Calculated properties

tetragonal ordered Mg$_{0.5}$Zn$_{2.5}$Ag$_2$ [P4/mmm, no. 123]
functional: r²SCAN
width of hyperbolic range: 0.00 eV
mean interband ε2 from 800 to 2500 nm: 26

tetragonal As$_2$InPd$_7$Sb$_2$ [I4/mmm, no. 139]
functional: r²SCAN
width of hyperbolic range: 0.00 eV
mean interband ε2 from 800 to 2500 nm: 45

monoclinic Ba$_2$CaTe$_4$Y [P2/m, no. 10]
functional: r2SCAN+rVV10
width of hyperbolic range: 0.00 eV
mean interband ε2 from 800 to 2500 nm: 0.74

Er2Pd2In [P4/mbm]
functional: r²SCAN
width of hyperbolic range: 0.00 eV
mean interband ε2 from 800 to 2500 nm: 43